AuFe (No. 166) by EAM (force field) -> volume 14.2 Å³/atom
PtCuRuTa (No. 47) by DFT-r2SCAN -> density 15.57 g/cm³, mean distance to the nearest neighbour 2.637 Å, lattice constant a 3.588 Å, lattice constant b 3.865 Å, lattice constant c 4.158 Å, mean distance from the Cu site to its 12 nearest neighbours 2.741 Å
Zn2CaO3 (No. 71), keeping the SrZn2O3 lattice by mBJ -> theoretical band gap 2.79 eV
MoV2S4Se2 (No. 156) by DFT-HSE06 -> net magnetic moment 0.23 μB/atom
Ti4ZnCaO8 (No. 38) by r²SCAN+D3(BJ) -> volume 10.1 Å³/atom
Re3Ge (I4/mmm) by DFT-HSE06 -> density of states within about 0.2 eV of the Fermi level 0.885 states/eV per atom, mean Fermi velocity 4.841 10⁵ m/s
Sn4Co6ZrSi2 (No. 187) by PET-OMat-S (machine-learned potential) (remark: without LO-TO splitting) -> highest zone-center phonon frequency 328 cm-1
AuCl3 (P21/c), +4.5% shear strain between [001] and [010] by r²SCAN+D3(BJ) -> onset of strong absorption (10 per μm) 1.873 eV, reflectance at 589 nm 27.99 %, refractive index at 589 nm 2.842, extinction coefficient at 589 nm 1.013, refractive index at 193 nm 1.757, extinction coefficient at 193 nm 0.492